First-principles data

Within SG4, KYTe2 [P-3m1] is found to have an E_form of -1.3 eV atom⁻¹.

Within rev-vdW-DF2, BaRuIrAs2 [I-4m2] is found to have an E_form of -0.7 eV atom⁻¹.

Ga2Si2O7 [C2/m] was studied in r²SCAN, where its E_form equals -2.5 eV atom⁻¹.

BaRhAu2 [R-3m] was studied in BEEF-vdW, where its E_form equals -0.4 eV atom⁻¹.

Cd3Zn4Se7 [R3m] (+2% equibiaxial strain in (0001), other strain components zero) was studied in Stillinger-Weber (force field), where its lowest zone-centre optic mode frequency (negative when imaginary) equals 27.09 cm⁻¹.

InGa2AsSb2 [P3m1] ((10-10) biaxial strain, ε = -4.5%) was studied in HISS, where its volume per atom equals 27 Å³ per atom.

Within optB88-vdW, Mg3Hf3NiPd5 [Cmm2] (external pressure of 8 GPa) is found to have a density of states within about 0.4 eV of the Fermi energy of 0.611 states/eV per atom.

RbLiPdF6 [P312] was studied in WC, where its calculated minimum direct band gap equals 2.348 eV.